Crystal, Space group, Case, Theory, Remark, Surface energy σ [J m-2], observed
InGaAl2Sb4, R3m, "(11-20) surface, 11.0 Å film", DFT (PBE), doubtful: it includes the strain energy of another functional's geometry, 0.44, -
BiMn, P6_3/mmc, "(11-20)-oriented surface, 8.4 Å film", PET-OMat-S (machine-learned potential), -, 0.73, -
γ-CuCl, -, "(110)-oriented surface, 7.7 Å film", DFT (PBE), "doubtful: the cells may differ in a second way, such as a distortion that only some of them made, so their differences needn't come from the stated change", -0.03, -
TiHfO4, P2_1, "(001)-oriented surface, 10.1 Å film", SevenNet-0 (machine-learned potential), -, 2.23, -
tetragonal LaC2, -, "(001)-oriented surface, 16.3 Å film", DFT (PBEsol), -, 0.93, -
rock-salt HfC, Fm-3m, "(110) surface, 6.5 Å film", DFT-LDA, -, 3.99, "HfC (phase not stated): mean surface energy = 1.825 J/m² (1773 K, multiphase equilibrium)"
Mo3Nb2, C2/m, "(110)-oriented surface, 12.7 Å film", DFT (r2SCAN), -, 3.07, -
TiS, P6_3/mmc, "(10-10)-oriented surface, 5.6 Å film", DFT (PBEsol), -, 1.17, -
ZnCdMgTe3, P3m1, "(11-20)-oriented surface, 6.8 Å film", MACE-MPA-0 (machine-learned potential), -, 0.22, -
B2 AlIr, -, "(110)-oriented surface, 6.3 Å film", DFT (PBE), doubtful: it includes the strain energy of another functional's geometry, 2.12, -
rock salt NiO, -, "(110)-oriented surface, 8.7 Å film", MACE-MPA-0 (machine-learned potential), not the ground state, 2.14, -
AlGa4P5, R3m, "(11-20)-oriented surface, 7.7 Å film", DFT (PBEsol), -, 0.89, -